Simulation summary

crystal	space group	system	theory	remark	isotropic ³¹P hyperfine coupling constant [MHz]	³¹P dipolar HFC A_dip (A∥ = A_iso + 2A_dip) [MHz]
cubic In₂O₃	-	oxygen-site phosphorus, charge +2, spin 1/2, about C1 symmetry, nucleus: P with 1 O at 1.61 Å and 3 In at 2.36 to 2.74 Å, part of the defect and with the most spin	PBEsol on HSE06 geometries	this charge is never the stable one; the isotropic part lacks core polarization; in a test radical the isotropic part was over 25% off the all-electron value	101	196
zinc-blende GaP	F4̄3m	gallium-site platinum, charge -2, spin 1/2, about Cs symmetry, nucleus: P with 1 Pt at 2.32 Å and 3 Ga at 2.33 to 2.34 Å, 2.32 Å from the atom with the most spin	DD-PBE0 on HSE06 geometries	the isotropic part lacks core polarization	396	54.9
zinc-blende InP	F-43m	O on P's site next to a vacancy of In, charge -1, spin 1/2, about Cs symmetry, nucleus: P with 4 In at 2.56 to 2.57 Å, 4.05 Å from the atom with the most spin	PBEsol on HSE06 geometries	the isotropic part lacks core polarization; in a test radical the isotropic part was over 25% off the all-electron value	26.8	16.1
zinc-blende SiGe	-	phosphorus-phosphorus pair (P_Si–P_Ge), an ordered alloy, charge +1, spin 1/2, about C3v symmetry, nucleus: P with 3 Si at 2.30 Å, part of the defect, 2.68 Å from the atom with the most spin	HSE	the isotropic part lacks core polarization	875	91.6